Computed values

formula & system & functional & remark & common logarithm of the rate in s⁻¹ per empty site for crossing the barrier from the gas at 1 Torr and 25 °C & common logarithm of the rate in s⁻¹ per empty site for crossing the barrier from the gas at 1 Torr and 250 °C & common logarithm of the rate in s⁻¹ per empty site for crossing the barrier from the gas at 1 Torr and 600 °C & log10(k/s⁻¹) for barrier crossing from the adsorbed state at 25 °C & log10(k/s⁻¹) for barrier crossing from the adsorbed state at 250 °C \\
\hline
Cl-Si(100) surface (2×1, 1 Cl on each dimer atom) & etch step (*Ge)(*Si)(*SiCl)SiCl + HCl(g) → (*Ge)(*SiCl)SiCl2 + *SiH (HCl breaking the Si-Si back bond; Ge in place of one of the site's Si neighbours), supercell cross-section 1.18 nm² & transition-state theory on HSE06-D3(BJ)//r²SCAN+rVV10 with a ωB97M-V cluster correction & r2SCAN+rVV10 missed its lab check on barriers; a higher saddle may lie on the way & -25.3 & -13.2 & -6.7 & -19.5 & -6.6 \\